Computed values

Compound & System & Method & d(Ta–H) for the bond broken by the reaction [Å] & Tantalum-hydrogen bond order from Mayer analysis for the bond that the reaction breaks & d(H–N) for the bond broken by the reaction [Å] & Hydrogen-nitrogen bond order from Mayer analysis for the bond that the reaction breaks & Separation of the tantalum and nitrogen atoms between which the reaction forms a bond [Å] & Mayer bond order of the Ta–N bond formed in the reaction \\
\hline
product complex of the gas-phase protolysis TaH2(NH2)Cp2 + NH3 → TaH(NH2)2Cp2 + H2 & spin multiplicity 1 & ωB97X-D3(BJ) & 4.38 & 0.02 & 2.48 & 0.00 & 2.15 & 0.87 \\